Computed values

We ran LAK on r2SCAN geometries on an In atom (bonded to 6 O; 2.80 Å from the defect) at interstitial H (charge -1; as a hydroxyl; nearest metals Zn at 2.4 Å, Ga at 2.7 Å, In at 2.8 Å, In at 2.9 Å and Zn at 3.3 Å) in InGaZnO4 in the amorphous phase (remark: such values missed their lab check, which had only other elements; a learned potential made the glass; metals trap two of the electrons, and in HSE06 such forms are almost never as stable as charge +1; includes a lasting rearrangement of the glass) and found that its C_Q (e²qQ/h) of ¹¹⁵In is 151 MHz. When an In atom (bonded to 6 O; 3.97 Å from the defect) at interstitial H (charge +1; as a hydroxyl; nearest metals Zn at 2.4 Å, Zn at 2.5 Å, Ga at 2.6 Å, In at 2.7 Å and In at 2.8 Å) in amorphous indium gallium zinc oxide with an atomic ratio of In:Ga:Zn = 4:2:3 is calculated with HSE06 on r2SCAN geometries (remark: such values missed their lab check, which had only other elements; a learned potential made the glass; the sign means little, as η is near 1), the C_Q (e²qQ/h) of ¹¹⁵In is -158 MHz.